Simulation summary

We ran rev-vdW-DF2 on adsorbed CHCO on Pt(111) and found that its shortest C-Pt distance (adsorbate C, surface Pt) is 2.04 angstrom, its internal C-H bond length of the adsorbate is 1.10 angstrom, its C-C bond length of the adsorbed species is 1.46 angstrom and its internal C-O bond length of the adsorbate is 1.20 angstrom.